Computed values

compound	system	method	remark	result
polar orthorhombic (Pca21) HfO2	clamped to the polar phase's (001) plane at 0% biaxial strain, in its own lowest orientation	DFT (r2SCAN)	not checked against measurements	total energy relative to the ferroelectric orthorhombic (Pca2_1) film 0.0 meV per formula unit
alpha-cristobalite SiO₂ (101) surface carrying 4.9 × 10¹⁴ single silanols/cm²	band of the Si-O stretch of OH bonded to Si (mixed with the motion of the slab's own bonds; bend of OH bonded to Si; 2 modes per cell) at the reacting site after the step O-H* + SiH2I2 → O-SiH2I* + HI, 1.6 nm² cell	DFT (PBEsol)	such values missed their lab check in r2SCAN+rVV10; the product may have lower forms	intensity-weighted centroid of the harmonic frequencies 930 cm^-1
aqueous conversion of [Cu(C2H7NO)(H2O)4]²⁺ (octahedral, doublet, ligand bound by 1 alcohol OH and 1 amine N, protonated at coordinated alcohol O) to [Cu(C2H7NO)(H2O)5]²⁺ (octahedral, doublet, ligand bound by 1 amine N, protonated at alcohol O)	balanced by liquid water; ligand, in any protonation state: ethanolamine	PBE0-D3(BJ)/SMD//B3LYP-D4 with no outer waters	not checked against measurements	Gibbs energy change under standard-state conditions at 25 °C 18.6 kJ/mol
gaseous GaS	name: gallium monosulfide	ωB97M-V//ωB97X-D3(BJ)	not checked against measurements	ionization energy without geometry relaxation 9.29 eV; first adiabatic ionization energy 8.84 eV; electron affinity (vertical) 2.70 eV; VDE (anion) 2.74 eV
reaction Ta(N(CH3)2)3(NH3)* → Ta(N(CH3)2)2(NH3)* + N(CH3)2* on N-terminated ε-TaN(10-11)	-	harmonic transition-state theory on optB88-vdW//rev-vdW-DF2	the same calculation in rev-vdW-DF2 missed its lab check on barriers	log10 of the forward rate constant in s⁻¹ at 200 °C 8.8; log10 of the forward rate constant in s⁻¹ at 300 °C 9.6; log10 of the forward rate constant in s⁻¹ at 400 °C 10.1; log10 of the backward rate constant in site⁻¹ s⁻¹ at 300 °C and unit coverages -0.6
HF/monoclinic ZrO₂(001) adsorption system, bare surface	coverage 0.93 per nm², reacted: split into F (on Zr) and H (on O), 1 F-H bond opened	r2SCAN+rVV10	the surface is metastable, as it has a lower form	total Bader charge of the atoms originally in the adsorbate -0.11 e; vacuum level shift upon adsorption 0.26 eV
TiO₂ in non-crystalline form	one He atom, at one cell's lowest site, centred 2.35 Å from the nearest atom of the undisturbed glass, closest contact He to O 2.41 Å, at rest	r2SCAN+rVV10	a learned potential made the glass	Bader topological charge of He -0.02 e; greatest distance moved by any atom of the glass 0.06 Å; glass-network distortion energy ΔE_dist 0.01 eV
gas-phase reaction [ZnFCl]2 → 2 ZnFCl	-	ωB97M-V//PBE0-D3(BJ)	not checked against measurements	heat of dissociation at 298 K 133.1 kJ/mol; ΔG_rxn at 298 K and 1 bar 89 kJ/mol; ΔG_rxn at 500 K and 1 bar 56 kJ/mol; ΔG_rxn at 700 K and 1 bar 24 kJ/mol
uncovered (0001) face of ruthenium	surface Ru atom (bonded to 9 Ru, and to C of the adsorbate; 0.1 Å above the adsorbate-free surface's top heavy atom; one of 2 alike) beside intact adsorbed benzotriazole, coverage 0.99 per nm²	PBEsol ΔSCF on r2SCAN+rVV10 geometries	its lab check passed, but had no case like this	Ru 3d5/2 core-electron binding energy (CEBE) from E_F on a scale anchored to one measured line 279.61 eV; XPS chemical shift of Ru 3d5/2 from the substrate component -0.38 eV
interstitial H near the interface of Si3N4 on the polar faces of Al0.25Ga0.75N	1.7 Å into the amorphous Si3N4 from interface 1, the metal face, (0001), of Al0.25Ga0.75N against Si3N4, bonded to 1 N at charge +1, bonded to 1 Ga at charge -1	DFT (r2SCAN)	one site in one model; the defect moves or rebonds away from this site; the H stays a proton, with its electrons on the stack's own atoms; the same calculation in HSE06 missed its lab check	effective U for charge state 0 -0.84 eV
amorphous InGaZnO4 (cooled at 3 K/ps)	Zn atom (bonded to 4 O; 3.51 Å from the defect) at an O vacancy holding one H (charge -1; as H on metal; the missing O was bonded to 1 Ga and 3 Zn; nearest metals Zn at 2.0 Å, Ga at 2.0 Å, In at 2.1 Å, Zn at 2.8 Å and Ga at 2.9 Å)	HSE06 on r2SCAN geometries	such values missed their lab check; a learned potential made the glass; metals trap two of the electrons, and in HSE06 such forms are almost never as stable as charge +1; the sign means little, as η is near 1	⁶⁷Zn NQCC (C_Q) 15.5 MHz
gas-phase dissociative ionization e⁻ + GeH2Me → GeHMe⁺ + H + 2 e⁻	-	CCSD(T)//ωB97X-D3(BJ)	not checked against measurements	thermochemical threshold at 0 K 10.84 eV